{"compound": "cubic perovskite CsCaCl3", "space_group": "Pm-3m", "system": "biaxially strained by -3% in the (110) plane", "method": "PET-MAD-S 1.6+D3(BJ) (machine-learned potential)", "remark": "without LO-TO splitting", "top zone-centre optical mode [1/cm]": 342}
{"compound": "AuCu3-type YSn3", "system": "-3.6% [111] uniaxial strain, lateral dimensions fixed", "method": "DFT (PBEsol)", "remark": "without LO-TO splitting", "top zone-centre optical mode [1/cm]": 173}